First-principles data

DFT (PBE) gives BiTe2 (P4/nmm) a magnetization M of 0.00 μB/atom.